Simulation summary

Task: estimate the r2SCAN meta-GGA result for Ta₂V₃Mn (space group P6₃/mmc).
Answer: heat of formation -0.17 eV atom⁻¹

Task: estimate the r2SCAN meta-GGA result for ErRh₆Ge₄ (space group P6̄m2).
Answer: volume per atom 15.3 Å³ per atom

Q: What does RPBE give for the (0001) Nb₄VS₈ surface (space group P6₃/mmc)?
A: The oxygen adsorption energy calculated with the RPBE functional is -1.56 eV, the DFT-RPBE CO adsorption energy is -1.43 eV and the ΔE(*O) − ΔE(*CO) (GGA-RPBE) is -0.13 eV.

Task: estimate the r2SCAN+rVV10 result for the (101̄) RbSb₂Se₄ surface (space group P1̄).
Answer: surface energy γ 0.24 J m⁻²